Calculated properties

According to r2SCAN+rVV10, C4H6N7NaO2 (space group P21/c) has an average Bader charge of Na of 0.90 e, an average Bader charge of C of 1.03 e, an average Bader charge of O of -1.26 e, an average Bader charge of N of -0.67 e and an average Bader charge of H of 0.37 e.
At the r²SCAN level, BiPdRh (space group P4/nmm, #129) shows an average Bader charge of Rh of -0.28 e, an average Bader charge of Pd of -0.24 e and an average Bader charge of Bi of 0.52 e.
At the r²SCAN level, ThK2Si3O9 (space group P63/m, #176) shows an average Bader charge of K of 0.89 e, an average Bader charge of Th of 2.88 e, an average Bader charge of Si of 3.32 e and an average Bader charge of O of -1.63 e.
At the r²SCAN level, NaLi2RhH6 (space group P-3m1) shows an average Bader charge of Na of 0.85 e, an average Bader charge of Li of 0.89 e, an average Bader charge of Rh of -0.07 e and an average Bader charge of H of -0.43 e.
At the r²SCAN level, Al4YLa (space group F-43m, #216) shows an average Bader charge of La of 1.04 e, an average Bader charge of Y of 1.42 e and an average Bader charge of Al of -0.61 e.
At the r²SCAN level, Pt2HfSc (space group Cmcm, #63) shows an average Bader charge of Sc of 1.67 e, an average Bader charge of Hf of 1.87 e and an average Bader charge of Pt of -1.77 e.
At the r²SCAN level, AlCu4Ca2Ge3 (space group P-4m2, #115) shows an average Bader charge of Ca of 1.39 e, an average Bader charge of Cu of -0.57 e, an average Bader charge of Al of 1.33 e and an average Bader charge of Ge of -0.61 e.
At the r²SCAN level, GaIrMn (space group Pnma, #62) shows an average Bader charge of Mn of 0.78 e, an average Bader charge of Ir of -1.26 e and an average Bader charge of Ga of 0.48 e.